Calculated properties

Calculations on CaOSe (P-43m) with optB86b-vdW yield a theoretical electronic band gap of 1.3 eV.
Calculations on Li2MgSnTe4 (I-42m) with evGW0 yield a theoretical electronic band gap of 2.5 eV.
Calculations on K2GeAs2O6 (R-3m) with HSE06 yield a theoretical electronic band gap of 3.9 eV.
With HSE06, we obtain for RbHI2 (I4/mcm) a theoretical electronic band gap of 4.7 eV.
Calculations on Mg2OsH6 (Fm-3m) with HSE06 yield a theoretical electronic band gap of 4.7 eV.
Calculations on LiYAl2 (P4/mmm) with r2SCAN yield a theoretical electronic band gap of 0.0 eV.
With LDA, we obtain for AuBiSbAs5P8 (Pnma) a theoretical electronic band gap of 0.8 eV.
With HSE06, we obtain for Sb2SeCl (R-3m) a theoretical electronic band gap of 0.0 eV.
With HSE06, we obtain for CsZnNbTe4 (I-4) a theoretical electronic band gap of 1.7 eV.
Calculations on LiSi6As3 (Cc) with r2SCAN yield a theoretical electronic band gap of 0.7 eV.
Calculations on Y3H2S3 (I4/mmm) with r²SCAN+rVV10 yield a theoretical electronic band gap of 0.0 eV.
Calculations on LiAgTe (Pnma) with HSE06 yield a theoretical electronic band gap of 1.3 eV.
With PBEsol, we obtain for CaPd3 (Pm-3m) a theoretical electronic band gap of 0.0 eV.
Calculations on PTeCl9 (Ima2) with HSE06 yield a theoretical electronic band gap of 2.9 eV.
Calculations on Li5BaZn4 (R-3m) with r2SCAN yield a theoretical electronic band gap of 0.0 eV.
Calculations on Li3AuO2 (Fmmm) with HSE06 yield a theoretical electronic band gap of 2.8 eV.
Calculations on RbCa(CO3)F (P-6m2) with r2SCAN yield a theoretical electronic band gap of 5.0 eV.
Experiment gives CdSiAs2 (I-42d) a band gap of 1.6 eV (chalcopyrite, 298 K). With GW (G0W0@r²SCAN), we obtain for chalcopyrite CdSiAs2 (I-42d) a theoretical electronic band gap of 1.5 eV.
With HSE06, we obtain for Na2BeSe2 (Ibam) a theoretical electronic band gap of 3.9 eV.
With HSE06, we obtain for BiCdAsBr2 (P3m1) a theoretical electronic band gap of 1.2 eV.
Calculations on RbBr3 (C2/m) with r2SCAN yield a theoretical electronic band gap of 2.2 eV.
Calculations on TlSnS (P-3m1) with HSE06 yield a theoretical electronic band gap of 0.5 eV.
With r2SCAN, we obtain for Li2RhF (R-3m) a theoretical electronic band gap of 0.0 eV.
Calculations on LiCaN (Pnma) with DD-RSH-CAM yield a theoretical electronic band gap of 2.9 eV.